DFT results

DFT-LDA predicts that a neutral In antisite on the Mg site in Mg2In3 [R-3m, #166] (simulation box of 35 atoms) has a near-Fermi-level density of states (DOS, window half-width ≈ 0.4 eV) of 0.386 states/eV per atom.
r²SCAN predicts that CoNi3Cu2Al6 [P4mm] has a near-Fermi-level density of states (DOS, window half-width ≈ 0.4 eV) of 0.310 states/eV per atom, a spin polarization near EF of 2.43 % and a maximum local spin moment of 0.776 μ_B.
WC gives a substitutional Zr impurity at the Sc site (next to 10 In and 2 Sc) in Sc3In7 [P-1, #2] (substituted fraction x = 1/9) a near-Fermi-level density of states (DOS, window half-width ≈ 0.4 eV) of 0.519 states/eV per atom.
r²SCAN gives a substitutional Ge impurity at the Si site in Co3Si [Fm-3m, #225] (substituted fraction x = 1/8) a near-Fermi-level density of states (DOS, window half-width ≈ 0.4 eV) of 0.655 states/eV per atom, a spin polarization near EF of -49.06 %, a net μ_spin per cell of 34.75 μ_B and a maximum local spin moment of 1.870 μ_B.
HSE12 predicts that V3WAl2C2 [P3m1, #156] has a near-Fermi-level density of states (DOS, window half-width ≈ 0.4 eV) of 0.387 states/eV per atom.
r2SCAN+rVV10 gives a substitutional Au impurity at the Cu site (next to 3 Co and 9 Cu) in CoCu [R-3m, #166] (Au doping level: 6.25%) a near-Fermi-level density of states (DOS, window half-width ≈ 0.4 eV) of 0.576 states/eV per atom, a spin polarization near EF of -53.24 %, a net μ_spin per cell of 29.3 μ_B and a maximum local spin moment of 1.935 μ_B.
vdW-DF3-opt2 predicts that Zn substituting for Cr in C11b Cr2Al [I4/mmm] (1 in 18) has a near-Fermi-level density of states (DOS, window half-width ≈ 0.4 eV) of 0.750 states/eV per atom.
HSE12 predicts that Li substituting for Cu (site 2 of 3) in Co2NiCu3Al6 [P1] (1 in 9) has a near-Fermi-level density of states (DOS, window half-width ≈ 0.4 eV) of 0.166 states/eV per atom, a spin polarization near EF of -8.90 % and a maximum local spin moment of 1.565 μ_B.
HISS gives a neutral In vacancy in Pd9CuIn2 [P4/mmm] (24-atom cell) a near-Fermi-level density of states (DOS, window half-width ≈ 0.4 eV) of 0.599 states/eV per atom.
r2SCAN+rVV10 predicts that Pb substituting for Ag in AgCuSn [F-43m] (1 in 8) has a near-Fermi-level density of states (DOS, window half-width ≈ 0.4 eV) of 0.345 states/eV per atom.
GGA-PBEsol predicts that a neutral Cu vacancy in ScCu2Si [Cmcm, #63] (simulation box of 32 atoms) has a near-Fermi-level density of states (DOS, window half-width ≈ 0.4 eV) of 0.461 states/eV per atom.
vdW-DF3-opt1 gives MoVS3Se [Cm, #8] a near-Fermi-level density of states (DOS, window half-width ≈ 0.4 eV) of 0.552 states/eV per atom.
HISS gives a substitutional Br impurity at the Se site in Nb5Se4 [I4/m, #87] (substituted fraction x = 1/12) (remark: doubtful: the cell isn't fully relaxed) a near-Fermi-level density of states (DOS, window half-width ≈ 0.4 eV) of 0.384 states/eV per atom.
r²SCAN gives neutral interstitial Cu in Ag4Cu3 [R3m, #160] (simulation box of 28 atoms) a near-Fermi-level density of states (DOS, window half-width ≈ 0.4 eV) of 0.272 states/eV per atom.
r²SCAN predicts that Pd4In3 [R-3, #148] has a near-Fermi-level density of states (DOS, window half-width ≈ 0.4 eV) of 0.352 states/eV per atom.
r²SCAN gives a neutral La vacancy (next to 8 Ge and 8 Pd) in La2Pd4Ge3As [P4mm, #99] (simulation box of 30 atoms) a near-Fermi-level density of states (DOS, window half-width ≈ 0.4 eV) of 0.519 states/eV per atom.
BLYP gives ScTeS [Cmcm] a near-Fermi-level density of states (DOS, window half-width ≈ 0.4 eV) of 0.316 states/eV per atom.
r2SCAN+rVV10 predicts that a neutral Ni-on-Ta antisite in Ta2Pd9Ni [P4/mmm] (48-atom cell) has a near-Fermi-level density of states (DOS, window half-width ≈ 0.4 eV) of 0.487 states/eV per atom, a spin polarization near EF of -35.00 %, a net μ_spin per cell of 8.281 μ_B and a maximum local spin moment of 1.335 μ_B.
HSE predicts that VCuGa2 [P4/mmm, #123] has a near-Fermi-level density of states (DOS, window half-width ≈ 0.4 eV) of 0.227 states/eV per atom.
HISS gives a substitutional Sn impurity at the Ga site in Ti3GaCN [P-3m1, #164] (substituted fraction x = 1/8) a near-Fermi-level density of states (DOS, window half-width ≈ 0.4 eV) of 0.299 states/eV per atom.
GGA-PBEsol gives Sn4Se5 [I4/m, #87] a near-Fermi-level density of states (DOS, window half-width ≈ 0.4 eV) of 0.451 states/eV per atom.
GGA-PBEsol gives K2AuBr4 [P4/mmm, #123] a near-Fermi-level density of states (DOS, window half-width ≈ 0.4 eV) of 0.292 states/eV per atom.
r²SCAN gives a substitutional Mn impurity at the Cu site (next to 2 Al, 6 Cu, 2 Ni and 2 Pt) in Pt2Ni2Cu5Al [C2, #5] (substituted fraction x = 1/15) a near-Fermi-level density of states (DOS, window half-width ≈ 0.4 eV) of 0.489 states/eV per atom, a spin polarization near EF of -13.19 %, a net μ_spin per cell of 6.425 μ_B and a maximum local spin moment of 3.897 μ_B.
TM gives a substitutional Ta impurity at the Ti site in TiWCoPt [Pmmm, #47] (substituted fraction x = 1/8) a near-Fermi-level density of states (DOS, window half-width ≈ 0.4 eV) of 0.840 states/eV per atom.